DFT results

When hexagonal PdTe is calculated with sX-LDA, the mean density of states in a window of roughly ±0.2 eV centred on EF is 0.411 states/eV per atom and the average vF is 7.107 10⁵ m/s. We ran PBEsol on Mg2Zn3SSe4 in R3m (+1.6% biaxial strain parallel to (10-10)) (remark: without LO-TO splitting) and found that its highest optical phonon frequency at Γ is 325 cm⁻¹. When WRuCo2 in P4/mmm is calculated with optB88-vdW (remark: without LO-TO splitting), the highest optical phonon frequency at Γ is 244 cm⁻¹. We ran PET-OMAD-S (machine-learned potential) on Al3PAsSb in P3m1 and found that its Voigt–Reuss–Hill shear modulus is 31.84 GPa, its VRH Young's modulus is 82.00 GPa, its C11 is 108.9 GPa, its C12 is 43.36 GPa, its C13 is 36.68 GPa and its C33 is 128.4 GPa. We ran PBEsol on SrN3I in P21/m and found that its computed E_gap is 2.79 eV. When Lu2CCl2 in R-3m is calculated with r2SCAN+D3(BJ), the mean atomic volume is 20.1 Å3/atom. We ran vdW-DF-C09 on ZrSnPtS6 in Cm and found that its computed min. direct gap is 1.049 eV. We ran HISS+SOC on Au6Pd in P4/mmm and found that its mean atomic volume is 18.3 Å3/atom. We ran MACE-MPA-0 (machine-learned potential) on β-Y2Si2O7 in C2/m (-1% biaxial strain parallel to (001)) and found that its E(ε) − E(0) is 1.587 meV per atom and its ⟨σ∥⟩ (tension positive) is -1.901 GPa. We ran PBEsol on HfTi2C in Cmmm and found that its bulk modulus is 137 GPa. When Mn3Co5RuBi3 in Imm2 is calculated with MACE-MPA-0 (machine-learned potential), the mean atomic volume is 14.9 Å3/atom. When TaNb2N3 in P-62c is calculated with OFR2, the computed E_gap is 0.00 eV. Experiment gives unstrained BeO (bromellite, P63mc) a refractive index of 1.725. Experiment gives unstrained BeO (wurtzite, P63mc) an exciton binding energy of 175 meV. We ran HSE06+BSE on BeO in I4/m (+1.5% biaxial strain parallel to (001)) and found that its Eb^exc of the direct-exciton ground state is 0.763 eV, its first bright exciton energy EX is 7.357 eV and its n(589 nm) with excitonic effects is 1.700. When Y6C3Se2S in C2/m (+1.5% biaxial strain in the (001) plane, other dimensions held) is calculated with HSE06, the computed E_gap is 0.52 eV. When Sb4O4TeS in Cmmm is calculated with HSE06 (remark: without LO-TO splitting), the highest optical phonon frequency at Γ is 450 cm⁻¹. When BeZnSe2 in Pna21 is calculated with r2SCAN+D3(BJ) (remark: doubtful: it includes the strain energy of another functional's geometry), the E_form is -0.86 eV/atom. In experiments on unstrained AlSb (cubic, F-43m), the band gap is 1.62 eV (298 K). We ran PBEsol+D3(BJ) on zinc blende AlSb ([111] axis strained uniaxially by -2%) and found that its computed E_gap is 0.90 eV. When InFeBr6 in P-1 is calculated with MS1, the total magnetic moment per atom is 0.00 μ_B/atom. When SrClBr in R-3m (+1% biaxial (11-20) strain at constant perpendicular cell length) is calculated with PBEsol, the low-frequency dielectric constant is 8.6. Experiment gives Al2S3 (P61) a band gap of 4.1 eV. When Al2S3 in Cc is calculated with HSE12s, the computed E_gap is 4.01 eV. When FePt2Ni in P4/mmm (-2.25% strain along the [001] axis, no transverse cell relaxation) is calculated with EAM (force field) (remark: without LO-TO splitting), the highest optical phonon frequency at Γ is 252 cm⁻¹. When ordered Mg0.5Cd0.5O in Pmmn (fixed MgZnO2 cell) is calculated with HSE06, the computed E_gap is 3.22 eV. When NiC2N2SeS in Cm (+3% strain along the [010] axis, no transverse cell relaxation) is calculated with r²SCAN, the computed E_gap is 1.18 eV. We ran r²SCAN on CdRh2In in Fm-3m and found that its unit-cell parameter a is 6.387 Å, its volumetric mass density is 11.04 g/cm3 and its average nearest-neighbor distance is 2.765 Å. When Ga5BN6 in P3m1 is calculated with GFN1-xTB (tight binding), the C11 is -21.24 GPa, the C12 is 288.4 GPa, the C13 is 70.85 GPa, the C33 is 251.9 GPa and the C44 is 51.87 GPa. When CoHgC4N4Se3S in P1 (fixed CdHgC4N4Se3S cell) is calculated with r2SCANh, the computed E_gap is 2.88 eV. We ran HSE06 on Ir4PdAuZn6 in I4/mmm ([001] axis strained uniaxially by -1%) and found that its computed E_gap is 0.00 eV. When ordered InP0.5As0.5 in R3m is calculated with PET-OMat-S (machine-learned potential), the lowest zone-center optical phonon frequency (negative if imaginary) is 37.87 cm⁻¹. We ran r²SCAN on CdMg3ZnS2Te3 in Cm (-2.4% biaxial strain parallel to (001)) and found that its first-shell Te bond distance (max.) is 2.832 Å and its strain perpendicular to the (001) plane is 2.746 %. We ran OFR2 on Pt2AuZn3 in P4/mmm (external pressure of 1.5 GPa) and found that its mean atomic volume is 14.4 Å3/atom. We ran PBEsol on HfPd6Zn in P4/mmm (+1.5% biaxial strain parallel to (001)) and found that its lowest zone-center optical phonon frequency (negative if imaginary) is 105.4 cm⁻¹. We ran r²SCAN on Rb2Ba2AsSb in P4mm and found that its computed E_gap is 1.15 eV.